DFT-r2SCAN predicts that Ga9Sc2Ti in P4/mmm has a C11 of 153 GPa, a C12 of 58.0 GPa, a C13 of 55.7 GPa, a C33 of 154 GPa, a C44 of 29.0 GPa and a C66 of 26.8 GPa.
DFT-r2SCAN gives Al4Au3Ca2Pt in P-4m2 a Pt 5d orbital occupancy per atom of 9.2, a mean energy of the filled platinum 5d states measured from the Fermi level of -3.62 eV, an Au 5d orbital occupancy per atom of 9.6, a mean energy of the filled gold 5d states measured from the Fermi level of -5.61 eV, an Al 3p orbital occupancy per atom of 2.5 and a mean energy of the filled aluminum 3p states measured from the Fermi level of -3.28 eV.
DFT-r2SCAN gives CoPd8 in I4/mmm a magnetic moment per atom of 0.52 Bohr magnetons per atom.
DFT-r2SCAN predicts that Li3Ag2NpS6 in C2/m has a calculated energy gap including spin-orbit interaction of 0.00 eV.
DFT-r2SCAN predicts that AcBiHLi in P3m1 has a main component V_zz of the EFG tensor at Bi of 3.92 ×10²¹ V/m², a bismuth electric field gradient (EFG) asymmetry parameter of 0.00, a modulus of the bismuth nuclear quadrupole coupling e²Qq/h of 40.0 MHz, a frequency of the uppermost Bi NQR line of 6.67 MHz, a main component V_zz of the EFG tensor at H of -0.045 ×10²¹ V/m² and a hydrogen electric field gradient (EFG) asymmetry parameter of 0.00.
DFT-r2SCAN gives BaGa2Ni2 in P21/c a Ba 5d partial density of states at the Fermi level per eV per Ba atom of 0.48, a Ni 3d partial density of states at the Fermi level per eV per Ni atom of 0.42, a Ga 4s partial density of states at the Fermi level per eV per Ga atom of 0.046 and a Ga 4p partial density of states at the Fermi level per eV per Ga atom of 0.45.
r2SCAN+U predicts that CrLa2MnO6 in P-1 has a C45 of -1.8 GPa, a C46 of -1.8 GPa and a C56 of 5.6 GPa.
DFT-r2SCAN gives high-pressure spodumene (AlLiO6Si2) an energy separation between the two highest valence bands of 0.00 eV.
r2SCAN+U predicts that high-temperature clinopyroxene CrLiO6Si2 has an electron effective mass m_e* at 2° from a of 3.8 m_e, a m_e*[010] of 4.7 m_e and an electron effective mass along a direction 2° from the reciprocal axis c* of 23 m_e.
r2SCAN+U predicts that O6Ta3Ti in R-3 has a pressure coefficient of the band gap dE_g/dP of 3.8 meV/GPa, a calculated ∂E_g/∂(ln V) of -0.64 eV, a calculated volume deformation potential of the minimum direct band gap of -1.33 eV and an inverse volume compressibility of 171 GPa.
DFT-r2SCAN predicts that NbMnGe in Pnma (remark: metallic, and in good metals electrons carry most of the heat) has a bulk modulus divided by modulus of rigidity of 1.49, a v_l of 5.72 km s⁻¹, a v_t of 3.41 km s⁻¹, an average sound speed v_avg of 3.77 km s⁻¹, a Debye temperature T_D of 455 K and a glass limit of κ_lat of 1.1 W/(m K).
DFT-r2SCAN predicts that Ti2Zn2In in Cmmm has a volume of 16.5 Å3/atom.
Experiment gives In2Se3 (phase not stated) a smallest direct gap of 1.42 eV (direct) and a band gap of 1.3 eV. GW (G0W0@HSE06) gives In2Se3 in P-3m1 a calculated smallest valence-to-conduction band separation at the same k-point of 1.60 eV, a quasi-particle pole strength at the valence band top of 0.77, a Z(CBM) of 0.80, a calculated energy gap including spin-orbit interaction of 0.92 eV and a calculated minimum direct band gap with spin-orbit coupling of 1.57 eV.
DFT-r2SCAN gives RbNaGeF6 in P312 a F 2p orbital occupancy per atom of 5.7 and an occupied F 2p band center relative to the valence band maximum of -1.20 eV.
DFT-r2SCAN gives Ca4O20Si4Sn3Ti in P-1 an energy separation between the two highest valence bands of 0.01 eV.
DFT-r2SCAN gives Nb2PdS5 in C2/m an Im ε_inter at ħω = 0.5 eV of 14, an Im ε_inter at ħω = 0.75 eV of 25, an Im ε_inter at ħω = 1 eV of 13, an Im ε_inter at ħω = 1.25 eV of 7.7, an Im ε_inter at ħω = 1.5 eV of 6.2 and an Im ε_inter at ħω = 2 eV of 5.9.